r²SCAN+rVV10 run on WSeS (P-6m2), temp. 300 K finished: phonon thermal conductivity along the a axis = 110 W m⁻¹ K⁻¹, lattice thermal conductivity along the b axis = 110 W m⁻¹ K⁻¹, phonon thermal conductivity parallel to c = 1.3 W m⁻¹ K⁻¹
r²SCAN+U run on CaMg6NiO8 (calcium magnesium nickel oxide) (P4/mmm), temp. 600 K finished: lattice heat conductivity = 7.7 W m⁻¹ K⁻¹, kL (no isotope scattering) = 7.7 W m⁻¹ K⁻¹, phonon thermal conductivity κph in grains of size 100 nm = 5.1 W m⁻¹ K⁻¹, lattice component of thermal diffusivity = 2.0 mm²/s, volumetric heat capacity at constant volume = 3.89 MJ/(m³ K), heat-capacity-weighted phonon–phonon linewidth in per cent of frequency = 4.1